First-principles data

α-GaN, titanium-on-gallium substitution, charge 0, spin 1/2, about Cs symmetry, nucleus: Ga with 4 N at 1.93 to 1.95 Å, 3.23 Å from the atom with the most spin, mean of 2 alike / r2SCAN on HSE06 geometries (remark: the isotropic part lacks core polarization; in a test radical the isotropic part was over 25% off the all-electron value) / gallium-69 contact hyperfine constant: 90.0 MHz / b(⁶⁹Ga) (axial hf term, A∥ = a + 2b): 2.50 MHz